Computed values

* CuAsF₅ [C2/c, #15], free-standing 2D crystal, 1 ML: r2SCAN+D3(BJ) (remark: not the ground state) E_vac − E_CBM 6.88 eV
* CsBr₂ (100) surface [I4/mmm, #139], film 12.2 angstroms in thickness: sX-LDA E_vac − E_CBM 3.69 eV